Computed values

## BP (No. 216), antiphase boundary with (112) as its boundary plane, supercell containing two inequivalent boundaries, period 30 Å
r²SCAN results
remark: not checked against measurements
valence band maximum relative to that of the perfect crystal: 0.214 eV
conduction band offset relative to the perfect crystal (positive upward): -0.352 eV